{"formula": "Rb2TlBaBi4O12", "sg": "P4/mmm", "xc": "r²SCAN+rVV10", "mean atomic volume [A^3/atom]": 15.3}
{"formula": "Ti2V2W2Zn", "sg": "I4/mmm", "case": "spin-orbit: if heavy", "xc": "Eliashberg theory (on r²SCAN's linear response, with PBEsol's spin-orbit correction)", "isotropic Eliashberg Tc [K]": 7.6, "anisotropic Eliashberg Tc with the r2SCAN functional (incl. SOC correction, if any) [K]": 8.2, "λ": 0.83, "Allen-Dynes logarithmic average frequency ωln (r2SCAN, any SOC correction included) [meV]": 17.0, "γ (r2SCAN, with SOC correction if any) [mJ/(mol K²)]": 36.17, "intrinsic London penetration depth from r²SCAN, with any correction for spin-orbit coupling [nm]": 65}